Ag8Cd3Ge4WTe12Se4 (Cm, no. 8); r2SCAN+rVV10; ΔHf -0.11 eV per atom